Mg2La3N4 [R-3m, #166]; r2SCAN+rVV10; formation energy: -1.30 eV atom⁻¹
W2AlLiN4 [Pnnm, #58]; HSE06; calculated band-gap energy: 1.32 eV
Zn2LaPN4 [I-42m, #121]; Boltzmann equation in the hybrid HSE06; fraction of the lattice thermal conductivity due to wave-like tunneling at 300 K with the HSE06 hybrid functional: 2.00 %; κL,max/κL,min at 300 K (HSE06, BTE): 1.49; κL along the lowest-κ direction at 300 K (HSE06, BTE): 6.71 W/mK; mean relative phonon linewidth at 300 K (HSE06): 1.6 %; direction-averaged lattice thermal conductivity κ_lat at 300 K from the HSE06 phonon BTE: 8.90 W/mK
LaYSbTe [R3m], spin-orbit: if heavy; the Boltzmann equation for a metal (r2SCAN, scaled by Ziman's formula, with PBEsol's spin-orbit correction); Ziman resistivity ρe-ph at T = 77 K (r²SCAN plus SOC correction, if any): 4.27 μΩ·cm
Mo3NbN [P4/nmm, #129]; r²SCAN; D_calc: 9.57 g/cc; energy above the convex hull of competing phases: 5 meV atom⁻¹; cohesive energy per atom: 6.16 eV atom⁻¹; DOS at the Fermi level: 0.26 per eV per atom
La2ZrSe5 [Pnma]; HSE06; calculated band-gap energy: 1.41 eV
(10-12) La4BaSi3O13 surface [P6_3, #173]; r²SCAN; surface formation energy: 1.00 J m-2
Mo2V2O11 [P1, #1]; DD-r2SCANH with spin-orbit coupling; calculated band-gap energy: 2.94 eV